Calculated properties

BaAg$_{2}$Se$_{2}$ (barium silver selenide) in Pnma, No. 62, (110) surface; r²SCAN+rVV10; surface energy: 0.68 J/m2
HoCuO$_{3}$ (holmium copper oxide) in Cmc2$_{1}$, No. 36, no spin; r²SCAN+U; volume: 12.2 Å³/atom
half-Heusler LiCdSb; r²SCAN+rVV10; density: 5.45 g/cm³; energy above competing phases: -47 meV/atom; cohesive energy: 2.37 eV/atom
DySc2Ru2Ir in P4/mmm; DFT-r2SCAN; bulk modulus: 150 GPa
SrCa(O2)2 in C2/m, gap: HSE06, wavelength: 589, thickness: 500; r²SCAN with independent particles and HSE06's gap, at long wavelengths; long-wave refractive index by independent particles: 1.76; long-wave birefringence by independent particles: 0.176
Rb$_{5}$SnP$_{3}$ (rubidium tin phosphide) in Pnma, No. 62; DFT-r2SCAN; volume: 36.8 Å³/atom
Ca4ZrIr in P4/nmm; DFT-PBEsol; bulk modulus: 28 GPa
HfW$_{2}$N$_{4}$ (hafnium tungsten nitride) in Pmc2$_{1}$, No. 26, (100) surface; DFT-r2SCAN; ionization energy: 2.78 eV